r²SCAN shifted to the HSE06 gap run on F7 Ge1 Y1 (P21/c) finished: threshold energy for direct absorption of 1 per micrometer = 8.81 eV, calculated optical absorption onset relative to E_g = 0.10 eV, threshold energy for direct absorption of 10 per micrometer = 9.45 eV, coefficient of direct absorption for 589 nm light = 0.00 per μm, photovoltaic efficiency limit of a 0.5 μm film from direct optical transitions = 0.0 %
r2SCAN run on strontium zinc aluminum germanide (Sr2Zn3AlGe4) (P-4m2) finished: spectral position of the reflectivity minimum = 700 nm, reflectivity at the bottom of the spectral dip = 47 %
r2SCAN run on Sn2O(SO4) (ditin(II) oxide sulfate) (P-421c) finished: closest S–O contact distance = 1.47 Å, closest Sn–O contact distance = 2.14 Å
r2SCAN run on La4RhPt intermetallic (P21/m) finished: EFG tensor eigenvalue V_zz for Rh = -13.5 ×10²¹ V/m², quadrupole asymmetry parameter for rhodium = 0.48
r²SCAN+rVV10 run on ZrF (R-3m) finished: imaginary part of the interband dielectric function at 0.5 eV = 10, imaginary part of the interband dielectric function at 0.75 eV = 8.6, imaginary part of the interband dielectric function at 1 eV = 7.3, imaginary part of the interband dielectric function at 1.25 eV = 6.8, imaginary part of the interband dielectric function at 1.5 eV = 6.5, imaginary part of the interband dielectric function at 2 eV = 9.8
r2SCAN run on CmAsO4 (I41/a) finished: calculated energy band gap = 3.99 eV
r²SCAN+rVV10 run on C15H18ClNO2 (P-1) finished: average volume per atom = 8.8 Å3/atom
r²SCAN+rVV10 run on KPu4S8 (C2/m) finished: calculated energy band gap = 0.00 eV
r2SCAN run on Rh6PtZn intermetallic (C2/m) finished: real part of the dielectric function at 633 nm = -32, optical dielectric constant (imaginary part, 633 nm) = 31
r2SCAN run on Cu5Au4Zn2 intermetallic (P2/m) finished: R(450 nm) = 54 %, R(550 nm) = 61 %, R(633 nm) = 75 %, R(650 nm) = 77 %
r²SCAN+rVV10 run on C8H8N4S (P-1) finished: C 2p PDOS per atom integrated over occupied states = 2.6, band center ε_2p − E_VBM of occupied C states = -5.25 eV, H 1s PDOS per atom integrated over occupied states = 0.6, band center ε_1s − E_VBM of occupied H states = -6.71 eV, N 2p PDOS per atom integrated over occupied states = 3.3, band center ε_2p − E_VBM of occupied N states = -5.87 eV
r²SCAN+rVV10 run on Ho6FeBi2 (P-62m) (remark: 4f moments left out) finished: volume dependence of the magnetic moment, ∂ln m/∂ln V = 0.56, bulk modulus B = 62.1 GPa
r2SCAN run on Zr4RhZn3 intermetallic (P4/mmm) finished: average volume per atom = 18.2 Å3/atom
r2SCAN run on CoCu3Be4 intermetallic (P4/mmm) finished: closest Co–Be contact distance = 2.20 Å, closest Cu–Be contact distance = 2.29 Å
r2SCAN run on Y2MgZn2 intermetallic (P4/mbm) finished: real part of the dielectric function at 633 nm = -3.9, optical dielectric constant (imaginary part, 633 nm) = 16
HSE06 run on perovskite sodium trifluoromanganate finished: calculated direct band gap = 5.10 eV